formula & system & theory & remark & result \\
\hline
elementary step Mo(CH3)Cl4* + H* → MoCl4* + CH4* on Mo(321) & - & harmonic transition-state theory on r²SCAN+rVV10//rev-vdW-DF2 & the same calculation in rev-vdW-DF2 missed its lab check on barriers; the barrier may be far too high, as the path may not begin at the reactant's lowest pose & log10 of the forward rate constant in s⁻¹ at 200 °C, per site at unit coverages -1.9; log10 of the forward rate constant in s⁻¹ at 300 °C, per site at unit coverages 0.6; log10 of the forward rate constant in s⁻¹ at 400 °C, per site at unit coverages 2.4; base-10 logarithm of the per-site reverse rate constant in s⁻¹ at 300 °C and unit coverages -3.5 \\
interstitial F in a stack of orthorhombic Hf0.5Zr0.5O2 between TiN(111) electrodes with 5.6 more O per nm² & 2.4 Å from the electrode's outer plane at interface 1, 6.3×10¹³ per cm² & HSE06 & one site in one model; run without spin; not checked against measurements & defect formation energy, E_F set by the metal electrode, μ from the total energy of the F2 molecule -3.60 eV \\